Simulation summary

[r2SCAN+U] Fe2HPO3F2 (space group Pnma, No. 62): average Fe Bader charge = 1.58 e, average H Bader charge = -0.56 e, average P Bader charge = 3.66 e, average O Bader charge = -1.54 e, average F Bader charge = -0.82 e
[r2SCAN meta-GGA] Ti3VS6 (space group R-3): average Ti Bader charge = 1.75 e, average V Bader charge = 1.40 e, average S Bader charge = -1.11 e
[r2SCAN meta-GGA] Co2YLa3 (space group C2/m, No. 12): average La Bader charge = 0.76 e, average Y Bader charge = 1.21 e, average Co Bader charge = -1.75 e
[r2SCAN meta-GGA] ZrY (space group Pmmn, No. 59): average Y Bader charge = 0.54 e, average Zr Bader charge = -0.54 e
[r2SCAN meta-GGA] RhTi3 (space group Pm-3n, No. 223): average Ti Bader charge = 0.83 e, average Rh Bader charge = -2.50 e
[r2SCAN meta-GGA] PtPd4Mg5 (space group P4/mmm, No. 123): average Mg Bader charge = 1.59 e, average Pd Bader charge = -1.54 e, average Pt Bader charge = -1.80 e
[r2SCAN+rVV10] Ga2NaI3 (space group I4/mmm, No. 139): average Na Bader charge = 0.87 e, average Ga Bader charge = 0.55 e, average I Bader charge = -0.65 e
[r2SCAN meta-GGA] Ta6Mo5Ga (space group Immm): average Ta Bader charge = 0.60 e, average Mo Bader charge = -0.60 e, average Ga Bader charge = -0.64 e
[r2SCAN meta-GGA] AlMg2 (space group Cmcm, No. 63): average Mg Bader charge = 1.34 e, average Al Bader charge = -2.69 e
[r2SCAN meta-GGA] In7Pt2La (space group I4/mmm, No. 139): average La Bader charge = 1.23 e, average Pt Bader charge = -1.35 e, average In Bader charge = 0.21 e
[r2SCAN meta-GGA] AlZnCuNb (space group Pmmm, No. 47): average Nb Bader charge = 0.43 e, average Cu Bader charge = -0.67 e, average Zn Bader charge = -0.42 e, average Al Bader charge = 0.66 e
[r2SCAN meta-GGA] Al4PdIr2La (space group R-3m, No. 166): average La Bader charge = 1.36 e, average Ir Bader charge = -3.30 e, average Pd Bader charge = -1.35 e, average Al Bader charge = 1.65 e
[r2SCAN meta-GGA] FeWB (space group Pnma, No. 62): average W Bader charge = 0.85 e, average Fe Bader charge = 0.17 e, average B Bader charge = -1.02 e
[r2SCAN meta-GGA] Ta6CN (space group P-31c, No. 163): average Ta Bader charge = 0.67 e, average C Bader charge = -2.12 e, average N Bader charge = -1.89 e
[r2SCAN+rVV10] CsNa2Cl3 (space group Immm): average Cs Bader charge = 0.86 e, average Na Bader charge = 0.88 e, average Cl Bader charge = -0.87 e
[r2SCAN+rVV10] C10H8Br2Cl2CuN2 (space group P21/c, No. 14): average N Bader charge = -1.32 e, average H Bader charge = 0.12 e, average Cu Bader charge = 0.96 e, average C Bader charge = 0.23 e, average Br Bader charge = -0.57 e, average Cl Bader charge = -0.22 e
[r2SCAN meta-GGA] YHf2Cu6 (space group P6/mmm): average Y Bader charge = 1.53 e, average Hf Bader charge = 1.50 e, average Cu Bader charge = -0.76 e
[r2SCAN+rVV10] BiTlFr2Cl6 (space group P21/c, No. 14): average Fr Bader charge = 0.90 e, average Tl Bader charge = 0.75 e, average Bi Bader charge = 1.74 e, average Cl Bader charge = -0.71 e
[r2SCAN meta-GGA] Co2Mg5Sc4 (space group P2/m, No. 10): average Sc Bader charge = 1.24 e, average Mg Bader charge = 0.15 e, average Co Bader charge = -2.86 e
[r2SCAN meta-GGA] AlAuY (space group P-6m2, No. 187): average Y Bader charge = 1.72 e, average Au Bader charge = -2.55 e, average Al Bader charge = 0.83 e
[r2SCAN meta-GGA] Zr9C2N4 (space group P-3c1): average Zr Bader charge = 1.36 e, average C Bader charge = -2.24 e, average N Bader charge = -1.95 e
[r2SCAN meta-GGA] Sc2Rh (space group I4/mcm): average Sc Bader charge = 1.24 e, average Rh Bader charge = -2.49 e
[r2SCAN+rVV10] VSbSe3 (space group Pnma, No. 62): average V Bader charge = 1.36 e, average Sb Bader charge = 1.00 e, average Se Bader charge = -0.78 e
[r2SCAN+U] CuMg30MnO32 (space group P4/mmm): average Cu Bader charge = 1.07 e, average Mg Bader charge = 1.74 e, average Mn Bader charge = 1.52 e, average O Bader charge = -1.72 e